Simulation summary

| Compound | System | Functional | Remark | Result |
|---|---|---|---|---|
| hydroxylated monoclinic ZrO2(-111), with 2.3 terminal OH, 2.3 bridging OH and 2.3 H2O per nm² | recoil ejection of H2O from the surface, kick along the outward normal to the group H2O as a whole, which has 1 O-Zr bond to the surface and whose O lies 0.23 Å below the highest atom, 1.33 nm² cell at 0 K | r2SCAN molecular dynamics | not checked against measurements | est. post-escape outward K.E. of H2O (recoil energy 2.49 eV) 1.04 eV |
| hydroxylated monoclinic HfO2(-111), with 2.3 terminal OH and 2.3 bridging OH per nm², then modified (added HF: 6.1 per nm²) | recoil ejection of H2O from the surface, kick along the outward normal to the group H2O as a whole, which has no covalent bonds to the surface and whose O is outermost, 1.31 nm² cell at 0 K | r2SCAN molecular dynamics | not checked against measurements | est. post-escape outward K.E. of H2O (recoil energy 0.9462 eV) 0.08 eV; est. post-escape outward K.E. of H2O (recoil energy 1.577 eV) 0.71 eV |